[r2SCAN ΔSCF] (001)-oriented monoclinic HfO₂ between (001)-oriented Ti₃AlC electrodes, Ti atom (bonded to 1 C at 2.12 Å, 1 Cl at 2.43 Å, 4 Al at 2.64 to 3.09 Å and 1 Hf at 3.24 Å; bonded to the added Cl; in the electrode's outer plane) at Cl on O's site (2.2 Å into the monoclinic HfO2(001) from the electrode's outer plane) in a stack (remark: atoms' shifts narrowly missed their lab check; one small model of the interface; the stack's own moments are left out): Ti 2p3/2 BE (vs. E_F, calibrated to one measured line) = 454.17 eV, ΔE_B(Ti 2p) relative to the electrode-interior average without the defect = 0.00 eV
[r2SCAN ΔSCF] TiN(111)/orthorhombic Hf₀.₅Zr₀.₅O₂/TiN(111) stack, Ti atom (bonded to 1 H at 1.79 Å, 3 N at 2.06 to 2.12 Å and 1 O at 2.54 Å; bonded to the added H; in the electrode's outer plane that the polarization points away from) at interstitial H (1.8 Å into the orthorhombic Hf0.5Zr0.5O2 from the electrode's outer plane that the polarization points away from) in a stack (remark: atoms' shifts narrowly missed their lab check; one small model of the interface; the stack's own moments are left out): Ti 2p3/2 BE (vs. E_F, calibrated to one measured line) = 454.75 eV, ΔE_B(Ti 2p) relative to the electrode-interior average without the defect = -0.37 eV
[r2SCAN ΔSCF on r2SCAN+rVV10 geometries] clean (001) face of TiSi₂ in the C54 structure, surface Ti atom (bonded to H and 7 Si, and to Si of the adsorbate; level with the adsorbate-free surface's top heavy atom) beside intact adsorbed SiH2(NHtBu)2, coverage 0.64 × 10¹⁴ cm⁻² (remark: its lab check passed, but had no case like this; the thin slab distorts; the surface is metastable, as it has a lower form; its calibration, in a metal, may not carry over; at best metastable, as a reacted form is lower): Ti 2p3/2 core-level binding energy relative to E_F (calibrated against one experimental peak) = 453.84 eV
[r2SCAN ΔSCF on r2SCAN+rVV10 geometries] OH-terminated anatase TiO₂(001) (4.7 terminal OH nm⁻²), surface Ti atom (bonded to 6 O; 1.5 Å below the adsorbate-free surface's top heavy atom) beside reacted SiH2I2 (split into H2ISi (on O) and I (on Ti)), coverage 0.78 × 10¹⁴ cm⁻² (remark: its lab check passed, but had no case like this; the real surface's full reconstruction is left out; its calibration, in a metal, may not carry over; other products may be lower; less sure, as electrons probably drifted into a level that the hole pulls down; less sure for a transition metal in a compound): Ti 2p3/2 core-level binding energy (CLBE, from the surface's pre-adsorption vacuum level, aligned to one measured peak) = 462.89 eV
[r2SCAN ΔSCF on r2SCAN+rVV10 geometries] La₂O₃(0001) (hexagonal, hydroxylated, 10.0 OH/nm²), Ti atom (in C4H13N2OTi; bonded to O and 2 N, and to 2 O of the surface) of the adsorbed product of the step O-Ti(NMe2)3* + H2O → O-Ti(NMe2)2(OH)* + HNMe2 (earlier: Ti(NMe2)4 binds at O-H and loses NMe2 as HNMe2), coverage 0.83 × 10¹⁴ cm⁻² (remark: its lab check passed, but had no case like this; one of several forms of this termination; the surface is metastable, as it has a lower form; its calibration, in a metal, may not carry over; the product may have lower forms; a little less sure, as it converged slowly; less sure for a transition metal in a compound): Ti 2p3/2 core-level binding energy (CLBE, from the surface's pre-adsorption vacuum level, aligned to one measured peak) = 459.90 eV